First-principles data

According to r²SCAN ΔSCF on r²SCAN+rVV10 geometries, a C atom (in C2H2; bonded to H and C, and to O of the surface) of reacted C2H2 (inserted into a surface Si-O bond) on a-SiO2 (4.1 OH/nm²) (adsorbed at a surface density of 0.69 × 10¹⁴ per cm²) (remark: not checked against measurements; one small patch, and a learned potential made the glass; the surface is metastable, as it has a lower form; other products may be lower) has a core-level C 1s binding-energy shift (relative to C bonded to H and C in gaseous C2H2) of 1.19 eV, an initial-state part of the C 1s shift (relative to C bonded to H and C in gaseous C2H2) of 2.78 eV and a final-state (screening) part of the C 1s shift (relative to C bonded to H and C in gaseous C2H2) of -1.59 eV.